Calculated properties

r2SCAN predicts that regular Si-Si bond + 2 H, near the SiO₂/Si₀.₅Ge₀.₅(001) interface (Si₀.₅Ge₀.₅ strained to Si) (distance from interface 1 into the Si₀.₅Ge₀.₅: 1.6 Å) (remark: one site in one model; includes a wider rearrangement of the stack; its depth differs with its charge; not checked against measurements) has a ΔE(passivation) with H₂ molecules as the source or sink of atoms, for εF at midgap in Si₀.₅Ge₀.₅ (negative values exothermic) of 0.12 eV. HISS gives a Ga vacancy with added H near the interface of SiO2 on the polar faces of GaN (3.3 Å into the GaN from interface 1, the Ga face, (0001), of GaN against SiO2) (remark: one site in one model; not checked against measurements) a ΔE(passivation) with H₂ molecules as the source or sink of atoms, for εF at midgap in GaN (negative values exothermic) of -2.70 eV. HSE06 gives V_Si + 4 H near the Si₄O₅N₂/Si(001) interface (1.0 angstroms inside the silicon from interface 1) (remark: one site in one model; not checked against measurements) a passivation reaction energy referenced to molecular H₂ (EF at Si mid-gap, negative = exothermic) of -2.65 eV. r2SCAN gives an O vacancy with added H near the interface of Al2O3 on As-terminated In0.5Ga0.5As(001) (2.8 Å into the amorphous Al2O3 from interface 1, the upper As-terminated (001) face of In0.5Ga0.5As against Al2O3) (remark: one site in one model; not checked against measurements) a ΔE(passivation) with H₂ molecules as the source or sink of atoms, for εF at midgap in In₀.₅Ga₀.₅As (negative values exothermic) of -0.34 eV. HSE06 predicts that a missing oxygen atom with 2 added hydrogen atoms near the interface of o-Hf₀.₅Zr₀.₅O₂(100) on a-SiO₂ (in o-Hf₀.₅Zr₀.₅O₂, 3.0 Å away from interface 1) (remark: one site in one model; a nearby site is lower; a lower state of another sort isn't counted; the passivant doesn't stay bonded at the defect; its depth differs with its charge; not checked against measurements) has a passivation reaction energy with H₂ molecules as atom reservoir (exothermic if negative), Fermi level at midgap of orthorhombic Hf₀.₅Zr₀.₅O₂ of -0.02 eV. HISS gives a Si vacancy with added H near the interface of HfO2 on Si(001) (3.1 Å into the Si from interface 1, the upper (001) face of Si against HfO2) (remark: one site in one model; includes a wider rearrangement of the stack; its rebonding leaves an atom further out short of a bond; the passivant doesn't stay bonded at the defect; its depth differs with its charge; not checked against measurements) a passivation reaction energy referenced to molecular H₂ (EF at Si mid-gap, negative = exothermic) of -0.66 eV. HISS gives a Si vacancy with added 2 H near the interface of pseudomorphic Si0.75Ge0.25 on Si(001) (distance from interface 1 into the Si₀.₇₅Ge₀.₂₅: 3.4 Å) (remark: one site in one model; a nearby site is lower; a lower state of another sort isn't counted; not checked against measurements) a ΔE(passivation) with H₂ molecules as the source or sink of atoms, for εF at midgap in Si₀.₇₅Ge₀.₂₅ (negative values exothermic) of -1.89 eV. HSE06+D3(BJ) predicts that a complex of one sulfur vacancy and 2 hydrogen atoms near the interface of amorphous HfO₂ on single-layer WS₂ (1.5 Å from interface 1, on the WS₂ monolayer side) (remark: one site in one model; the passivant doesn't stay bonded at the defect; its depth differs with its charge; not checked against measurements) has a passivation energy with atoms taken from or released to H₂ molecules, EF at mid-gap of 1L WS₂ (negative exothermic) of -1.96 eV. HSE06 predicts that a Ge vacancy with added H near the interface of pseudomorphic Si0.5Ge0.5 on Si(001) (distance from interface 1 into the Si₀.₅Ge₀.₅: 3.5 Å) (remark: one site in one model; not checked against measurements) has a ΔE(passivation) with H₂ molecules as the source or sink of atoms, for εF at midgap in Si₀.₅Ge₀.₅ (negative values exothermic) of -0.53 eV. r2SCAN gives a Si vacancy with added 4 H near the interface of SiO2 on the polar faces of 4H-SiC (0.7 Å into the 4H-SiC from its (0001) silicon-face interface with SiO₂ (interface 1)) (remark: one site in one model; the defect moves or rebonds away from this site; includes a wider rearrangement of the stack; not checked against measurements) a reaction energy of defect passivation against molecular H₂, with the Fermi level half the band gap above the 4H-SiC valence band edge (positive if endothermic, negative if exothermic) of -5.86 eV. HISS predicts that C on O's site with added H near the interface of amorphous HfO2 on amorphous InGa3Zn2O8 (6.8 Å into the amorphous InGa3Zn2O8 from interface 2) (remark: one site in one model; the defect moves or rebonds away from this site; an unsure charge correction; the passivant doesn't stay bonded at the defect; includes a wider rearrangement of the stack; not checked against measurements) has a ΔE of the passivation reaction with H₂ molecules as reference, EF = midgap of a-InGa₃Zn₂O₈ (ΔE < 0 exothermic) of -1.53 eV. HISS predicts that an O vacancy with added 2 H near the interface of amorphous Al2O3 on amorphous SiO2 (1.2 Å into the amorphous Al2O3 from interface 1) (remark: one site in one model; includes a wider rearrangement of the stack; an unsure charge correction; a lower structure may be missing; not checked against measurements) has a ΔE of the passivation reaction with H₂ molecules as reference, EF = midgap of a-Al₂O₃ (ΔE < 0 exothermic) of 0.18 eV. HSE06 predicts that C_O with added H near the a-HfO₂/a-InGaZnO₄ interface (a-InGaZnO₄ side of interface 2, d = 3.7 Å) (remark: one site in one model; includes a wider rearrangement of the stack; an unsure charge correction; the passivant doesn't stay bonded at the defect; its depth differs with its charge; not checked against measurements) has a ΔE of the passivation reaction with H₂ molecules as reference, EF = midgap of a-InGaZnO₄ (ΔE < 0 exothermic) of -1.41 eV. HSE06 predicts that C on O's site with added H near the interface of amorphous Al2O3 on amorphous InGaZn4O7 (1.9 Å into the amorphous InGaZn4O7 from interface 1) (remark: one site in one model; includes a wider rearrangement of the stack; an unsure charge correction; the passivant doesn't stay bonded at the defect; not checked against measurements) has a ΔE of the passivation reaction with H₂ molecules as reference, EF = midgap of a-InGaZn₄O₇ (ΔE < 0 exothermic) of -1.39 eV. HISS gives missing O atom with 2 H atoms added, near the boundary of amorphous HfO₂ on amorphous SiO₂ (a-SiO₂ side of interface 1, d = 0.8 Å) (remark: one site in one model; not checked against measurements) a ΔE of the passivation reaction with H₂ molecules as reference, EF = midgap of a-HfO₂ (ΔE < 0 exothermic) of -0.37 eV. HSE06 predicts that missing O atom with 2 H atoms added, near the boundary of amorphous La₂O₃ on amorphous SiO₂ (a-La₂O₃ side of interface 1, d = 1.8 Å) (remark: one site in one model; the defect moves or rebonds away from this site; a lower structure may be missing; the passivant doesn't stay bonded at the defect; an unsure charge correction; its depth differs with its charge; not checked against measurements) has a ΔE of the passivation reaction with H₂ molecules as reference, EF = midgap of a-La₂O₃ (ΔE < 0 exothermic) of -1.41 eV.